{"formula": "MgCAg₃", "sg": "Pm3̄m, no. 221", "xc": "DFT (PBEsol)", "density of states within about 0.2 eV of the Fermi energy [states/eV per atom]": 0.180}